Computed values

Calculations on a single Ti adatom at a close-packed step of Pt(100) with r2SCAN+rVV10 (remark: this method missed its lab check on barriers; the adatom is metastable, as it's lower once it enters or rearranges the surface) yield a diffusion barrier for hopping along the lower step edge of 0.953 eV.